Computed values

Q: What does DFT-PBEsol give for Li substituting for Cu in Ba3Au4Cu2 (space group C2/m) (1 in 6)?
A: The density of states within about 0.4 eV of the Fermi energy is 0.440 states/eV per atom.

Task: estimate the HISS result for Pt3Ti2Zr3 (space group P63/mcm).
Answer: density of states within about 0.4 eV of the Fermi energy 0.625 states/eV per atom

Task: estimate the DFT-HSE06 result for neutral C_i in Al2Ca3Ga4 (space group C2/m) (calculated in a cell of 27 atoms).
Answer: density of states within about 0.4 eV of the Fermi energy 0.296 states/eV per atom

Q: What does DFT-PBEsol give for Cs2RhBr5 (space group P4/mmm)?
A: The density of states within about 0.4 eV of the Fermi energy is 0.959 states/eV per atom.

Q: What does DFT-r2SCAN give for neutral Hf_Ga in CGaHf3 (space group Cmcm) (calculated in a cell of 30 atoms)?
A: The density of states within about 0.4 eV of the Fermi energy is 0.502 states/eV per atom.

Task: estimate the LDA (VWN) result for Pb_Mo in C11b Ge2Mo (1 out of 9).
Answer: density of states within about 0.4 eV of the Fermi energy 0.335 states/eV per atom

Task: estimate the HSEsol result for Sr3Nb4O12 (space group Im-3).
Answer: density of states within about 0.4 eV of the Fermi energy 0.141 states/eV per atom

Task: estimate the DFT-PBEsol result for Hf substituting for Mn in D019 Mn3Ga (space group P63/mmc) (1 in 18) (remark: not the ground state).
Answer: density of states within about 0.4 eV of the Fermi energy 1.212 states/eV per atom, spin polarization around the Fermi energy 29.11 %, total spin magnetic moment of the cell 24.01 Bohr magnetons and maximum local spin moment 1.660 Bohr magnetons

Q: What does DFT-r2SCAN give for YAuSi (space group Cmc21)?
A: The density of states within about 0.4 eV of the Fermi energy is 0.382 states/eV per atom, the G_VRH is 49.41 GPa, the Young's modulus E in the Hill approximation is 127.6 GPa, the Voigt-Reuss-Hill Poisson ratio ν_VRH is 0.291, the polycrystalline longitudinal sound velocity is 4.471 km s⁻¹ and the shear sound speed (polycrystalline) is 2.425 km s⁻¹.

Task: estimate the DFT-r2SCAN result for neutral V_Sb in NbSbZr (space group Pnma) (calculated in a cell of 24 atoms).
Answer: density of states within about 0.4 eV of the Fermi energy 0.567 states/eV per atom

Task: estimate the DFT-PBEsol result for Be substituting for Ni in Ni3Si (space group Pm-3m) (1 in 24).
Answer: density of states within about 0.4 eV of the Fermi energy 0.452 states/eV per atom

Q: What does DFT-PBEsol give for neutral V_Pd in CuPd2Ta (space group I4/mmm) (calculated in a cell of 32 atoms)?
A: The density of states within about 0.4 eV of the Fermi energy is 0.544 states/eV per atom.

Q: What does DFT-HSE06 give for Hg_Li in Li3Mg (space group Pm-3m) (1 out of 24)?
A: The density of states within about 0.4 eV of the Fermi energy is 0.331 states/eV per atom.

Task: estimate the DFT-r2SCAN result for In_Mo (site 2 of 2) in C7Mo2Si5 (space group R3m) (doped with 12.5% indium).
Answer: density of states within about 0.4 eV of the Fermi energy 0.222 states/eV per atom

Task: estimate the SCAN+rVV10 result for B2GaMn5 (space group I4/mcm).
Answer: density of states within about 0.4 eV of the Fermi energy 0.482 states/eV per atom, spin polarization around the Fermi energy -5.12 % and maximum local spin moment 2.857 Bohr magnetons

Task: estimate the optB88-vdW result for Ca5Ir3O12 (space group P-62m).
Answer: density of states within about 0.4 eV of the Fermi energy 0.531 states/eV per atom

Task: estimate the HSE12s result for Ba_Sr in PPt3Sr (space group C2/m) (1 out of 6) (remark: doubtful: the cells may differ in a second way, such as a distortion that only some of them made, so their differences needn't come from the stated change).
Answer: density of states within about 0.4 eV of the Fermi energy 0.237 states/eV per atom

Task: estimate the DFT-HSE06 result for Hf_Zr in In2Ni3PdZr2 (space group P-4m2) (1 out of 8).
Answer: density of states within about 0.4 eV of the Fermi energy 0.515 states/eV per atom

Q: What does DFT-r2SCAN give for Sb_Ti (site 3 of 3) in Al2C3Ti5 MAX phase (1 out of 20)?
A: The density of states within about 0.4 eV of the Fermi energy is 0.351 states/eV per atom.

Q: What does r²SCAN+D4+SOC give for neutral V_Al in AlGa3La3 (space group P-1) (calculated in a cell of 28 atoms)?
A: The density of states within about 0.4 eV of the Fermi energy is 0.700 states/eV per atom.

Q: What does TM give for Mo_Nb (next to 2 Au and 12 Nb) in Au2Nb3 (space group I4/mmm) (1 out of 15)?
A: The density of states within about 0.4 eV of the Fermi energy is 0.634 states/eV per atom.

Task: estimate the DFT-HSE06 result for ordered Hf0.25Zr0.75TiN (space group Pm).
Answer: density of states within about 0.4 eV of the Fermi energy 0.362 states/eV per atom

Task: estimate the DFT-r2SCAN result for As_Ge in ordered ScVGe0.5Si0.5 (space group P4mm) (1 out of 4).
Answer: density of states within about 0.4 eV of the Fermi energy 0.600 states/eV per atom, spin polarization around the Fermi energy 3.71 %, total spin magnetic moment of the cell 4.934 Bohr magnetons and maximum local spin moment 0.285 Bohr magnetons

Task: estimate the DFT-r2SCAN result for Zn_Ga in Ga2La2Sn (space group P4/mbm) (1 out of 12).
Answer: density of states within about 0.4 eV of the Fermi energy 0.557 states/eV per atom